[DFT-r2SCAN] amorphous In-Ga-Zn-O (In:Ga:Zn = 2:1:3), O atom (bonded to 2 In and 1 Ga; 2.47 Å from the defect) at an O vacancy holding two H (charge 0; as two H on metals; the missing O was bonded to 3 In and 1 Zn; nearest metals In at 2.0 Å, Zn at 2.3 Å, In at 2.5 Å, In at 2.5 Å and Zn at 2.6 Å) (remark: such values missed their lab check; a learned potential made the glass): ¹⁷O QCC (C_Q) = 4.63 MHz, quadrupole asymmetry parameter η = 0.43
[DFT-HSE06] 4H-SiC, fluorine interstitial defect next to a chlorine-on-carbon substitution, at the k site of C, total magnetic moment 0 μ_B for q = +2 and 1 μ_B for q = +1 (remark: other motions may carry the capture; the carrier moves to other atoms on the way, and a lower barrier may exist; such barriers missed their lab check, and real ones can be far lower): electron capture barrier from Marcus theory (initial charge state +2) = 0.08 eV